La6Zn2O6Te2Se3 [Imm2]
functional: evGW0 from r2SCAN
minimum vertical QP gap in eigenvalue-only self-consistent GW with fixed W (evGW0): 3.13 eV

CaMgMo6S8 [P1, triclinic]
functional: evGW0 from r2SCAN
minimum vertical QP gap in eigenvalue-only self-consistent GW with fixed W (evGW0): 2.05 eV

Cs2GeF6 [Fm-3m, cubic]
functional: evGW0 from r2SCAN
minimum vertical QP gap in eigenvalue-only self-consistent GW with fixed W (evGW0): 12.01 eV

RbMgCl3 [Pm-3m]
functional: evGW0 from r2SCAN
minimum vertical QP gap in eigenvalue-only self-consistent GW with fixed W (evGW0): 8.63 eV